First-principles data

When MoHCp2 adsorbed on Mo/Si-terminated tetragonal MoSi2(110) is calculated with optB88-vdW//rev-vdW-DF2 (remark: the same calculation in rev-vdW-DF2 missed its lab check), the formation energy (against Mo(s), CH4(g) and H2(g)) is 9.49 eV.

When a C atom (in C9H21O3Ti; bonded to H, O and 2 C; one of 3 alike) of the adsorbed product of the step O-H* + Ti(OiPr)4 → O-Ti(OiPr)3* + iPrOH on hydroxylated α-Al$_{2}$O$_{3}$(0001) (15.3 bridging OH/nm²) (areal coverage of 0.73 per square nanometer) is calculated with PBEsol ΔSCF on r2SCAN+rVV10 geometries (remark: not checked against measurements; the product may have lower forms), the core-level C 1s binding-energy shift (relative to C bonded to H, O and 2 C in gaseous Ti(OiPr)4) is -1.58 eV.

When the etch step (*O)3Si(CH3) + HF(g) + H2O(g) → (*O)2SiF(CH3) + *OH + H2O(g) (HF breaking the Si-O back bond, with H2O as the proton's relay) on α-cristobalite SiO2(101) with 4.9 single silanols per nm² (1.63 nm² cell) is calculated with RPBE//r2SCAN+rVV10 (remark: not checked against measurements; a better way to the gas may need less), the desorption energy of the gaseous product is 0.12 eV.

We ran RPBE on rescaled r2SCAN geometries on a free-standing 1.16 nm thick (100) film of Nb (Im-3m) (7 atomic layers, 300 K, current along [011]) (remark: not checked against measurements) and found that its ballistic conductance per width (Fermi level shifted by -0.2 eV) is 17.1 G₀/nm, its ballistic conductance per width (Fermi level shifted by -0.1 eV) is 18.4 G₀/nm, its ballistic conductance per width (Fermi level shifted by +0.1 eV) is 14.3 G₀/nm and its ballistic conductance per width (Fermi level shifted by +0.2 eV) is 14.3 G₀/nm.